At the PET-MAD (on structures that it relaxed, not DFT) level, a (210) slab of Ni2 P1 (space group Pnma) shows a MLIP activation barrier Ea for H2O dissociation from the gas phase at MLIP-optimized geometries of 0.83 eV and an activation energy for H2O* dissociation (ML potential energies and geometries) of 1.23 eV.